| Compound | Space group | Theory | Remark | Result | measured |
|---|---|---|---|---|---|
| Cs₂KMoBrF₅ | I4mm | PBEsol | - | VRH shear modulus G 8.25 GPa; VRH Young's modulus 21.79 GPa; highest zone-center phonon frequency of the computed cell 476.5 cm⁻¹; Poisson's ratio from the Hill-averaged bulk and shear moduli 0.320; aggregate compressional wave velocity V_P 2.758 km s⁻¹; transverse acoustic velocity v_T in polycrystalline form 1.419 km s⁻¹ | - |
| Al₂GaSbAs₂ | P1 | MACE-MPA-0 (machine-learned potential) | - | VRH shear modulus G 31.63 GPa; VRH Young's modulus 81.47 GPa; highest zone-center phonon frequency of the computed cell 319.7 cm⁻¹; excess enthalpy over a mechanical mixture of R3 Al₂GaSb₃ and R3 Al₂GaAs₃ 17.96 meV per atom; Poisson's ratio from the Hill-averaged bulk and shear moduli 0.288; hardness (Vickers, empirical estimate) 4.776 GPa | - |
| SrCaCl₂ | R3̄m | PET-MAD-S 1.6 (machine-learned potential) | doubtful: it relaxed to a cell whose proportions differ from the given one's by over 8% | VRH shear modulus G 8.99 GPa; VRH Young's modulus 24.05 GPa; stiffness matrix element C11 34.55 GPa; stiffness matrix element C12 12.75 GPa; stiffness matrix element C13 24.03 GPa; stiffness matrix element C33 40.45 GPa | - |
| In₃Al₂AsSb₄ | R3m | PET-OMat-S (machine-learned potential) | - | VRH shear modulus G 21.40 GPa; VRH Young's modulus 55.19 GPa; stiffness matrix element C11 76.24 GPa; stiffness matrix element C12 30.54 GPa; stiffness matrix element C13 24.05 GPa; stiffness matrix element C33 83.29 GPa | - |
| In₂GaAl₂As₅ | I4̄m2 | PET-MAD-S 1.6 (machine-learned potential) | - | VRH shear modulus G 33.50 GPa; VRH Young's modulus 85.12 GPa; stiffness matrix element C11 113.0 GPa; stiffness matrix element C12 25.15 GPa; stiffness matrix element C13 46.94 GPa; stiffness matrix element C33 92.60 GPa | - |
| Cd₃ZnSe₃Te | P3m1 | PET-MAD-S 1.6 (machine-learned potential) | - | VRH shear modulus G 16.28 GPa; VRH Young's modulus 43.80 GPa; stiffness matrix element C11 71.33 GPa; stiffness matrix element C12 36.76 GPa; stiffness matrix element C13 31.62 GPa; stiffness matrix element C33 83.19 GPa | - |
| Sn3Ge3Si2 | Pmm2 | PET-OMat-S (machine-learned potential) | - | VRH shear modulus G 31.03 GPa; VRH Young's modulus 77.19 GPa; Poisson's ratio from the Hill-averaged bulk and shear moduli 0.244; hardness (Vickers, empirical estimate) 4.685 GPa; aggregate compressional wave velocity V_P 4.382 km s⁻¹; transverse acoustic velocity v_T in polycrystalline form 2.550 km s⁻¹ | - |
| Pd₄GeSi | P4/mmm | PBEsol | - | VRH shear modulus G 54.76 GPa; VRH Young's modulus 148.3 GPa; stiffness matrix element C11 228.1 GPa; stiffness matrix element C12 166.8 GPa; stiffness matrix element C13 131.2 GPa; stiffness matrix element C33 219.6 GPa | - |
| Ga₆Se₅S | Cm | PET-OMat-S+D3(BJ) (machine-learned potential) | - | VRH shear modulus G 18.05 GPa; VRH Young's modulus 45.28 GPa; highest zone-center phonon frequency of the computed cell 311.8 cm⁻¹; excess enthalpy over a mechanical mixture of R3̄m GaS and R3̄m GaSe 2.661 meV per atom; Poisson's ratio from the Hill-averaged bulk and shear moduli 0.254 | - |
| NaVCl6 | R-3 | PET-OMAD-S (machine-learned potential) | - | VRH shear modulus G 3.26 GPa; VRH Young's modulus 8.40 GPa; stiffness matrix element C11 6.73 GPa; stiffness matrix element C12 2.81 GPa; stiffness matrix element C13 6.67 GPa; stiffness matrix element C33 30.57 GPa | - |
| MgTiRhGa | F4̄3m | PET-OMAD-S+D3(BJ) (machine-learned potential) | - | VRH shear modulus G 49.16 GPa; VRH Young's modulus 132.5 GPa; stiffness matrix element C11 167.2 GPa; stiffness matrix element C12 134.0 GPa; stiffness matrix element C44 97.63 GPa; Poisson's ratio from the Hill-averaged bulk and shear moduli 0.348 | - |
| In₂GaAl₂Sb₅ | I4̄m2 | PBEsol | - | VRH shear modulus G 25.57 GPa; VRH Young's modulus 65.26 GPa; stiffness matrix element C11 87.68 GPa; stiffness matrix element C12 21.35 GPa; stiffness matrix element C13 36.97 GPa | - |
| scandium niobate (ScNbO₄) | C2/m | MACE-MPA-0 (machine-learned potential) | - | VRH shear modulus G 49.51 GPa; VRH Young's modulus 132.7 GPa; Poisson's ratio from the Hill-averaged bulk and shear moduli 0.340; aggregate compressional wave velocity V_P 7.215 km s⁻¹; transverse acoustic velocity v_T in polycrystalline form 3.552 km s⁻¹; Debye temperature (elastic) 489.9 K | - |
| BiAlF6 | R-3 | vdW-DF3-opt2 | doubtful: it relaxed to a cell whose proportions differ from the given one's by over 8% | VRH shear modulus G 24.33 GPa; VRH Young's modulus 56.41 GPa; stiffness matrix element C11 54.68 GPa; stiffness matrix element C12 -4.55 GPa; stiffness matrix element C13 23.71 GPa | - |
| YLuZrP₃ | Cmcm | PET-OMat-S (machine-learned potential) | - | VRH shear modulus G 64.82 GPa; VRH Young's modulus 159.3 GPa; highest zone-center phonon frequency of the computed cell 322.7 cm⁻¹; excess enthalpy over a mechanical mixture of I4/mmm Y₂ZrP₃ and I4/mmm Lu₂ZrP₃ 3.284 meV per atom; Poisson's ratio from the Hill-averaged bulk and shear moduli 0.229; aggregate compressional wave velocity V_P 5.535 km s⁻¹ | - |
| Pb₄GeTe₅ | I4/mmm | MACE-MPA-0 (machine-learned potential) | - | VRH shear modulus G 21.01 GPa; VRH Young's modulus 53.44 GPa; stiffness matrix element C11 69.05 GPa; stiffness matrix element C12 42.53 GPa; stiffness matrix element C13 9.43 GPa; stiffness matrix element C33 90.95 GPa | - |
| AsSAt | P2₁/m | PBEsol | - | VRH shear modulus G 6.66 GPa; VRH Young's modulus 17.52 GPa; Poisson's ratio from the Hill-averaged bulk and shear moduli 0.316; aggregate compressional wave velocity V_P 2.052 km s⁻¹; transverse acoustic velocity v_T in polycrystalline form 1.065 km s⁻¹ | - |
| Rb2PbCd2Se4 | C2/m | PBEsol | - | VRH shear modulus G 13.53 GPa; VRH Young's modulus 34.40 GPa; Poisson's ratio from the Hill-averaged bulk and shear moduli 0.272; aggregate compressional wave velocity V_P 2.780 km s⁻¹; transverse acoustic velocity v_T in polycrystalline form 1.557 km s⁻¹ | - |
| Pd₇Hg | Fm3̄m | GFN1-xTB (tight binding) | - | VRH shear modulus G 18.05 GPa; VRH Young's modulus 51.65 GPa; stiffness matrix element C11 136.5 GPa; stiffness matrix element C12 117.4 GPa; stiffness matrix element C44 27.63 GPa; Poisson's ratio from the Hill-averaged bulk and shear moduli 0.430 | - |
| CdHg₂Zn₃Se₆ | P3m1 | PBEsol | - | VRH shear modulus G 19.23 GPa; VRH Young's modulus 51.80 GPa; stiffness matrix element C11 83.27 GPa; stiffness matrix element C12 40.36 GPa; stiffness matrix element C13 39.80 GPa; stiffness matrix element C33 103.2 GPa | - |
| cesium tellurate (Cs₂TeO₄) | I4/mmm | PET-OMat-S (machine-learned potential) | - | VRH shear modulus G 37.55 GPa; VRH Young's modulus 88.42 GPa; stiffness matrix element C11 126.7 GPa; stiffness matrix element C12 20.50 GPa; stiffness matrix element C13 24.04 GPa; stiffness matrix element C33 52.57 GPa | - |
| Ca2AgAs | Fm-3m | PET-MAD-S 1.6 (machine-learned potential) | - | VRH shear modulus G 23.00 GPa; VRH Young's modulus 58.70 GPa; stiffness matrix element C11 88.90 GPa; stiffness matrix element C12 21.16 GPa; stiffness matrix element C44 17.66 GPa; Poisson's ratio from the Hill-averaged bulk and shear moduli 0.276 | - |
| Mg2Cd3Se5 | I-4m2 | PBEsol | - | VRH shear modulus G 15.05 GPa; VRH Young's modulus 41.05 GPa; stiffness matrix element C11 76.14 GPa; stiffness matrix element C12 31.89 GPa; stiffness matrix element C13 44.41 GPa | - |
| YAu₂Ga₃ | P6/mmm | PET-MAD-S 1.6 (machine-learned potential) | - | VRH shear modulus G 18.74 GPa; VRH Young's modulus 52.84 GPa; stiffness matrix element C11 128.4 GPa; stiffness matrix element C12 80.30 GPa; stiffness matrix element C13 79.30 GPa; stiffness matrix element C33 147.6 GPa | - |
| Zn₃Se₂Te | P3m1 | Stillinger-Weber (force field) | - | VRH shear modulus G 32.37 GPa; VRH Young's modulus 85.22 GPa; stiffness matrix element C11 141.8 GPa; stiffness matrix element C12 64.42 GPa; stiffness matrix element C13 46.69 GPa; stiffness matrix element C33 107.7 GPa | - |
| Hg₂Zn₄S₃Te₃ | P3m1 | SG4 | - | VRH shear modulus G 17.16 GPa; VRH Young's modulus 46.60 GPa; stiffness matrix element C11 78.07 GPa; stiffness matrix element C12 42.93 GPa; stiffness matrix element C13 36.92 GPa; stiffness matrix element C33 103.2 GPa | - |
| Co₂Ga₃ | P3̄m1 | SevenNet-l3i5 (machine-learned potential) | - | VRH shear modulus G 54.47 GPa; VRH Young's modulus 144.8 GPa; stiffness matrix element C11 201.0 GPa; stiffness matrix element C12 102.3 GPa; stiffness matrix element C13 97.25 GPa; stiffness matrix element C33 286.8 GPa | - |
| BaNiSnGe₂ | I4mm | MACE-MPA-0 (machine-learned potential) | - | VRH shear modulus G 32.86 GPa; VRH Young's modulus 84.27 GPa; stiffness matrix element C11 106.8 GPa; stiffness matrix element C12 44.47 GPa; stiffness matrix element C13 43.75 GPa; stiffness matrix element C33 103.1 GPa | - |
| Zr₂Rh₆B | Fm3̄m | PET-MAD-S 1.6 (machine-learned potential) | - | VRH shear modulus G 94.28 GPa; VRH Young's modulus 246.1 GPa; stiffness matrix element C11 328.0 GPa; stiffness matrix element C12 151.9 GPa; stiffness matrix element C44 98.67 GPa; Poisson's ratio from the Hill-averaged bulk and shear moduli 0.305 | - |
| In₂BiAs | I4̄2d | LDA | - | VRH shear modulus G 21.83 GPa; VRH Young's modulus 56.95 GPa; stiffness matrix element C11 67.92 GPa; stiffness matrix element C12 38.50 GPa; stiffness matrix element C13 39.10 GPa; stiffness matrix element C33 66.99 GPa | - |
| rocksalt tin selenide | - | PBEsol | - | VRH shear modulus G 31.13 GPa; VRH Young's modulus 79.38 GPa; stiffness matrix element C11 148.5 GPa; stiffness matrix element C12 14.04 GPa; stiffness matrix element C44 17.51 GPa; Poisson's ratio from the Hill-averaged bulk and shear moduli 0.275 | SnSe (α, Pnma): shear modulus 16 GPa, Young's modulus 39 GPa, Poisson's ratio 0.22 |
| MgYPt4 | F-43m | PET-OMat-S (machine-learned potential) | - | VRH shear modulus G 67.04 GPa; VRH Young's modulus 176.3 GPa; stiffness matrix element C11 230.3 GPa; stiffness matrix element C12 122.7 GPa; stiffness matrix element C44 77.66 GPa; Poisson's ratio from the Hill-averaged bulk and shear moduli 0.315 | - |